First-principles data

interstitial Mg in a-Si:H with 10 at.% H, for q = 0, averaged over cells with only the lowest-energy site of each counted by PBEsol on r2SCAN geometries (remark: not checked against measurements; a learned potential made the glass) -> E<sub>sol</sub> vs. bulk Mg -0.51 eV, solution energy relative to a free magnesium atom -2.23 eV
amorphous SiC:H dielectric whose H atomic fraction is 42% (represented by Si<sub>40</sub>C<sub>44</sub>H<sub>60</sub>), one NH3 molecule, most stable site in a single supercell, center 2.42 Å from the nearest unperturbed host atom, shortest guest–host distance d(H–H) = 1.77 Å by PBE0-D3(BJ) on r2SCAN+rVV10 geometries (remark: not checked against measurements; the glass is a bond-switching model) -> incorporation energy relative to the isolated gas species (negative if bound) -0.36 eV
interstitial copper impurity in amorphous hydrogenated carbon (a-C:H, 36% H), charge q = +1, E<sub>F</sub> − E<sub>VBM</sub> = E<sub>g</sub>/2, mean of the per-cell minimum-energy sites by HSE06 on r2SCAN geometries (remark: not checked against measurements; the glass is a bond-switching model; the glass settled further in some cells) -> solution energy relative to a free copper atom -1.03 eV
amorphous Si4O5N2, one He atom, at one cell's lowest site, centred 2.86 Å from the nearest atom of the undisturbed glass, closest contact He to O 2.87 Å by r2SCAN on r2SCAN+rVV10 geometries (remark: not checked against measurements; a learned potential made the glass) -> incorporation energy relative to the isolated gas species (negative if bound) 0.01 eV